DFT results

r2SCAN predicts that Rh substituting for Co in L12 TiCo3 (Pm-3m) (1 in 24) (remark: doubtful) has a density of states within about 0.4 eV of the Fermi level of 0.728 states/eV per atom, a spin polarisation near the Fermi level of -86.08 %, a net spin moment of the cell of 23.1 μB and a largest spin moment on one atom of 1.469 μB.
LDA predicts that Pb replacing Al in Heusler AlAu₂Sc (1 in 8) has a density of states within about 0.4 eV of the Fermi level of 0.395 states/eV per atom.
r2SCAN gives Cd substituting for V (site 1 of 3) in V5S8 (C2/m) (1 in 10) a density of states within about 0.4 eV of the Fermi level of 0.431 states/eV per atom, a spin polarisation near the Fermi level of 14.57 %, a net spin moment of the cell of 12.15 μB and a largest spin moment on one atom of 1.736 μB.
r²SCAN+SOC predicts that a neutral Au vacancy in Cu₂AuPt₉ (No. 123) (48-atom cell) has a density of states within about 0.4 eV of the Fermi level of 0.877 states/eV per atom.